formula; space group; case; method; remark; isotropic ²⁹Si hyperfine parameter A_iso [MHz]; anisotropic HF interaction constant b for ²⁹Si (defined by A∥ = a + 2b) [MHz]
diamond cubic Si; Fd-3m; Sb on Si's site next to Se on Si's site, charge 0, spin 1/2, about C3v symmetry, nucleus: Si with 3 Si at 2.33 to 2.34 Å and 1 Se at 2.42 Å, with the most spin, mean of 3 alike; DFT-HSE06; "probably depends on the cell's size; the isotropic part lacks core polarization"; -22.2; -11.0
3C-silicon carbide; -; point defect Mo_Si, 3C polytype, charge 0, spin 1, about Td symmetry, nucleus: Si with 4 C at 1.88 to 1.89 Å, 5.34 Å from the atom with the most spin, mean of 12 alike; DD-PBE0 on HSE06 geometries; the isotropic part lacks core polarization; -0.91; -0.09
beta-silicon nitride; -; point defect Hg_Si, charge -1, spin 1/2, about Cs symmetry, nucleus: Si with 4 N at 1.66 to 1.75 Å, 4.17 Å from the atom with the most spin, mean of 2 alike; DFT-HSE06; the isotropic part lacks core polarization; 2.81; -0.61
alpha-quartz SiO2; P3221; Sn on Si's site next to interstitial Cu, charge +2, spin 1/2, about C1 symmetry, nucleus: Si with 4 O at 1.57 to 1.68 Å, 2.75 Å from the atom with the most spin; DFT-HSE06; the isotropic part lacks core polarization; 3.32; -0.52
sinoite (disilicon dinitride oxide); -; B_Si-Al_Si associate, charge 0, spin 1, about C1 symmetry, nucleus: Si with 1 O at 1.60 Å and 3 N at 1.70 to 1.81 Å, 4.29 Å from the atom with the most spin; DD-PBE0 on HSE06 geometries; the isotropic part lacks core polarization; 14.5; 0.24